First-principles data

| Compound | System | Theory | Remark | Estimated outward kinetic energy of the ejected O atom after a recoil of 8.016 eV [eV] | Estimated outward kinetic energy of the ejected O atom after a recoil of 9.945 eV [eV] |
|---|---|---|---|---|---|
| adsorbate-free ZnO(10-10) (wurtzite) | recoil ejection of O from the surface, O bonded to 4 Zn atoms of the slab and 0.99 Å lower than the highest atom, initial velocity along the outward normal, 1.34 nm² supercell, T = 0 K | r2SCAN molecular dynamics | not checked against measurements | 0.19 | 2.44 |